Simulation summary

NbNiGe (I4/mmm) | optB86b-vdW | V/N 14.5 Å3/atom
Rb2YScSe2S2 (P2/m, No. 10) | r2SCAN meta-GGA | V/N 27.6 Å3/atom